Q: What does DFT-HSE06 give for the (F_O–Mg_Hf) defect complex in HfO₂ (#29) (charge 0, spin 1/2, on the O site with 3 Hf at a mean 2.10 Å, about C1 symmetry, nucleus: Mg with 6 O at 2.08 to 2.30 Å and 1 F at 2.33 Å, part of the defect, 2.1 Å from the atom with the most spin) (remark: this charge is never the stable one; the electron may be partly the host's own; the isotropic part lacks core polarization)?
A: The ²⁵Mg A-tensor eigenvalue closest to zero is 2.39 MHz, the principal value of A(²⁵Mg) with the second-largest magnitude is 3.10 MHz and the magnesium-25 hyperfine interaction along the principal axis of strongest coupling is 3.12 MHz.

Q: What does DFT-HSE06 give for the (B_Mg–N_O) defect complex in B1 MgO (charge +1, spin 1/2, about Cs symmetry, nucleus: Mg with 5 O at 1.99 to 2.18 Å, 1 N at 2.23 Å and 1 B at 2.46 Å, 2.23 Å from the atom with the most spin, mean of 2 alike) (remark: this charge is never the stable one; the isotropic part lacks core polarization)?
A: The ²⁵Mg A-tensor eigenvalue closest to zero is -0.61 MHz, the principal value of A(²⁵Mg) with the second-largest magnitude is 1.74 MHz and the magnesium-25 hyperfine interaction along the principal axis of strongest coupling is 1.75 MHz.

Task: estimate the DFT-HSE06 result for the (Mg_C–Vac_C) defect complex in diamond (C) (charge -1, spin 3/2, about C2h symmetry, nucleus: Mg with 6 C at 2.06 to 2.09 Å, part of the defect, 2.08 Å from the atom with the most spin) (remark: the ground state is unsure; the isotropic part lacks core polarization).
Answer: ²⁵Mg A-tensor eigenvalue closest to zero 5.83 MHz, principal value of A(²⁵Mg) with the second-largest magnitude 11.4 MHz and magnesium-25 hyperfine interaction along the principal axis of strongest coupling 11.9 MHz